First-principles data

compound  symmetry  method  remark  mean electron effective mass [m_e]
Ag5Ba2AsSe5S  No. 8  DFT-PBEsol  -  0.52
K3AuC4N4  R3c  TASK  -  7.71
Zn3STe2  No. 186  r2SCAN+SOC  -  0.16
InIrTiMg  No. 216  DFT (LDA)  -  2.00
TaCu3SeS2Te  No. 8  DFT-PBEsol  doubtful  1.06
Ga3TeSe2  No. 8  r2SCAN+D3(BJ)  -  0.31
ordered K0.25Na0.25Li0.5BeP  No. 12  DFT-PBEsol  -  0.42
Pb2F2ClBr  No. 99  DFT-r2SCAN  -  0.42
LiCsSeO4  No. 216  v2-sregTM  -  0.60
SnFeMnTa  No. 216  DFT-r2SCAN  doubtful  1.62
SbNTe  P21/c  HSE06+D3(BJ)  doubtful  0.60
O3-NaScO2  R-3m  DFT (LDA)  -  1.05
Al2BP2As  I-4m2  DFT-r2SCAN  -  0.34
MgAl2Se4  I-4  DFT-HSE06  -  0.24
Sr2HFCl2  No. 115  DFT-r2SCAN  -  0.53
sodium zinc arsenate  No. 82  DFT (LDA)  -  0.43